With r2SCAN, we obtain for Mn$_2$As$_2$O$_7$ in #12 (spins ferromagnetic) a ΔE$_f$ of -1.7 eV per atom.